Computed values

formula & symmetry & case & functional & remark & result \\
\hline
ruthenium metal & #194 & substitutional K impurity (KRu) & RPBE on r2SCAN geometries & not checked against measurements & solution energy of K relative to bulk K 6.69 eV \\
IrO2 & P42/mnm & Bi on Ir's site, rich limits set by the pure elements or spontaneous vacancies, ignoring other compounds & r²SCAN & not checked against measurements & solution energy of Bi under Ir-rich conditions, relative to bulk Bi 0.95 eV; solution energy of Bi under O-rich conditions, relative to bulk Bi -1.91 eV \\
zirconium mononitride & #225 & Br bound to the N vacancy, Br coordination: 6 Zr + 12 N, vacancy E$_{f}$ included, Br ref.: HBr with H$_{2}$ evolved, N ref.: pure element & PBEsol on rescaled r2SCAN geometries & not checked against measurements & dissolution energy neglecting zero-point vibrations 6.64 eV; E$_{sol}$ incl. r2SCAN ZPE 6.66 eV \\
Al1 Os1 & #221 & Os-site W (WOs) & r²SCAN & not checked against measurements; may not be converged with the cell's size & dissolution energy of W with elemental bulk W and Os as reference states 1.18 eV \\
an extra Ir atom in amorphous SiO2 of low density & - & charge 0, mean over cells' lowest sites & HSE06 on r2SCAN geometries & not checked against measurements; the glass is a bond-switching model & solution energy relative to a free Ir atom -2.04 eV \\
Ti5Si3 & P63/mcm & Nb on Si's site, rich limits set by the pure elements or spontaneous vacancies, ignoring other compounds & PBEsol on r2SCAN geometries & not checked against measurements & solution energy of Nb under Ti-rich conditions, relative to bulk Nb 1.38 eV; solution energy of Nb under Si-rich conditions, relative to bulk Nb 3.62 eV \\
an extra Pt atom in amorphous HfO2 & - & charge +1, Fermi level at mid-gap, mean over cells' lowest sites & PBEsol on r2SCAN geometries & not checked against measurements; a learned potential made the glass; the glass settled further in some cells & solution energy referenced to bulk Pt 2.85 eV; solution energy relative to a free Pt atom -3.57 eV \\
molybdenum disilicide & #139 & Si-site Y (YSi), element-rich limits at μ$_{i}$ = μ$_{i}$(pure element) or where a vacancy formation energy reaches zero, other compounds neglected & PBEsol on r2SCAN geometries & not checked against measurements; may not be converged with the cell's size & solution energy of Y under Mo-rich conditions, relative to bulk Y 2.29 eV; solution energy of Y under Si-rich conditions, relative to bulk Y 3.19 eV \\
titanium disilicide & #70 & Si-site K (KSi) & RPBE on r2SCAN geometries & not checked against measurements & dissolution energy of K with elemental bulk K and Si as reference states 5.70 eV \\
hafnium monocarbide & #225 & Hf-site Co (CoHf), element-rich limits at μ$_{i}$ = μ$_{i}$(pure element) or where a vacancy formation energy reaches zero, other compounds neglected & optB86b-vdW on r2SCAN geometries & not checked against measurements & solution energy of Co under Hf-rich conditions, relative to bulk Co 4.78 eV; solution energy of Co under C-rich conditions, relative to bulk Co 3.36 eV \\
copper dialuminide & #140 & Al-site La (LaAl) & RPBE on r2SCAN geometries & not checked against measurements & dissolution energy of La with elemental bulk La and Al as reference states -0.10 eV \\
RuTi & Pm-3m & Zr on Ru's site, rich limits set by the pure elements or spontaneous vacancies, ignoring other compounds & PBEsol on r2SCAN geometries & not checked against measurements; may not be converged with the cell's size & solution energy of Zr under Ru-rich conditions, relative to bulk Zr 2.60 eV; solution energy of Zr under Ti-rich conditions, relative to bulk Zr 1.10 eV \\
N6 Ta5 & #193 & Li at an interstitial site (Li$_{\mathrm{i}}$) & PBEsol on r2SCAN geometries & not checked against measurements & solution energy of Li relative to bulk Li -1.10 eV \\
rhodium aluminide & #221 & Al-site Ga (GaAl) & optB86b-vdW on r2SCAN geometries & not checked against measurements & dissolution energy of Ga with elemental bulk Ga and Al as reference states 0.84 eV \\
dititanium nitride & #136 & B bound to the N vacancy, B neighboring 6 Ti, incl. N vacancy formation, μ_B from B$_{2}$H$_{6}$ with H$_{2}$ as product, μ_N from pure N & RPBE on rescaled r2SCAN geometries & not checked against measurements & dissolution energy neglecting zero-point vibrations 2.62 eV; E$_{sol}$ incl. r2SCAN ZPE 2.30 eV \\
added Pt atom in a-Si$_{3}$N$_{4}$ & - & total charge +1, E$_{F}$ halfway between the band edges, sample mean over cells with the metal at each cell's lowest-energy site & HSE06 on r2SCAN geometries & not checked against measurements; a learned potential made the glass; the guest binds to a flaw of the glass in some cells & solution energy relative to a free Pt atom -2.68 eV \\
niobium disilicide & #180 & Si-site Sb (SbSi) & RPBE on r2SCAN geometries & not checked against measurements & dissolution energy of Sb with elemental bulk Sb and Si as reference states 1.55 eV \\
Al1 C1 Ta2 & #194 & Al-site Sn (SnAl) & optB86b-vdW on r2SCAN geometries & not checked against measurements & dissolution energy of Sn with elemental bulk Sn and Al as reference states 0.60 eV \\
Al3 Ni2 & #164 & Ni-site Bi (BiNi) & PBEsol on r2SCAN geometries & not checked against measurements & dissolution energy of Bi with elemental bulk Bi and Ni as reference states 4.51 eV \\
Ta2N & P-31m & P trapped at a vacancy of N, the lowest of the inequivalent N sites, P next to 6 Ta, including the vacancy's formation, P taken from P2 gas, removed N referred to the pure element & PBEsol on rescaled r2SCAN geometries & not checked against measurements & dissolution energy neglecting zero-point vibrations 2.37 eV; E$_{sol}$ incl. r2SCAN ZPE 2.43 eV \\
niobium trialuminide & #139 & N bound to the Al vacancy, lowest-energy Al site, N coordinated by 3 Al and 2 Nb, vacancy formation energy included, N from NH$_{3}$ with H$_{2}$ released, Al referenced to the pure element & RPBE on rescaled r2SCAN geometries & not checked against measurements & dissolution energy neglecting zero-point vibrations 2.74 eV; E$_{sol}$ incl. r2SCAN ZPE 2.33 eV \\
WC & P-6m2 & interstitial N, most stable site, N takes a site of C and pushes that atom out, N next to 1 C, host C displaced off the lattice sites, N taken from NH3 with release of H2 & RPBE on rescaled r2SCAN geometries & not checked against measurements & dissolution energy neglecting zero-point vibrations 4.96 eV; E$_{sol}$ incl. r2SCAN ZPE 4.62 eV \\
interstitial Nb in a-SiN:H with 20 at.% H & - & total charge +3, E$_{F}$ halfway between the band edges, sample mean over cells with the metal at each cell's lowest-energy site & PBEsol on r2SCAN geometries & not checked against measurements; the glass is a bond-switching model; the guest binds to a flaw of the glass in some cells; this method may prefer other sites & solution energy referenced to bulk Nb 4.05 eV; solution energy relative to a free Nb atom -3.65 eV \\
added Co atom in a-TeO$_{2}$ & - & charge 0 e, most stable site in each amorphous cell, cell-averaged & r2SCAN+rVV10 on r2SCAN geometries & not checked against measurements; a learned potential made the glass & solution energy referenced to bulk Co -0.17 eV; solution energy relative to a free Co atom -5.06 eV \\
extra Ni atom in OSG (SiCOH) with a CH3:Si ratio of 1:3 & - & total charge +2, E$_{F}$ halfway between the band edges, sample mean over cells with the metal at each cell's lowest-energy site & HSE06 on r2SCAN geometries & not checked against measurements; the glass is a bond-switching model & solution energy relative to a free Ni atom -0.03 eV \\
an extra Ru atom in amorphous La2Hf2O7 & - & charge -1, Fermi level at mid-gap, mean over cells' lowest sites & DD-PBE0 on r2SCAN geometries & not checked against measurements; a learned potential made the glass & solution energy relative to a free Ru atom -1.15 eV \\
amorphous SiO2 of ordinary density, built by bond switching & - & one HCl molecule, at one cell's lowest site, centred 3.26 Å from the nearest atom of the undisturbed glass, closest contact H to O 2.01 Å & r2SCAN on r2SCAN+rVV10 geometries & not checked against measurements; the glass is a bond-switching model & solution energy (relative to the free gas, negative if bound) -0.22 eV \\
tungsten & #229 & Ar at an interstitial site (Ar$_{\mathrm{i}}$), ground-state configuration, Ar in 4-fold W coordination, gaseous Ar as reservoir & r²SCAN & not checked against measurements; the small cell strains the interstitial, raising its energy & dissolution energy neglecting zero-point vibrations 15.41 eV; heat of solution with zero-point correction 15.49 eV \\
titanium trialuminide & #139 & Al-site Rh (RhAl), energetically preferred site among the inequivalent ones & PBEsol on r2SCAN geometries & not checked against measurements & dissolution energy of Rh with elemental bulk Rh and Al as reference states -0.21 eV \\
platinum dialuminide & #225 & Pt-site Cu (CuPt) & optB86b-vdW on r2SCAN geometries & not checked against measurements & dissolution energy of Cu with elemental bulk Cu and Pt as reference states 2.06 eV \\
trinickel silicide & #221 & Ni-site Rh (RhNi) & optB86b-vdW on r2SCAN geometries & not checked against measurements & dissolution energy of Rh with elemental bulk Rh and Ni as reference states 0.25 eV \\
added In atom in a-Hf$_{41}$Si$_{11}$N$_{48}$ & - & relaxation started from the biggest holes in the network, averaged over sites & RPBE on r2SCAN geometries & not checked against measurements; a learned potential made the glass & solution energy referenced to bulk In 1.62 eV \\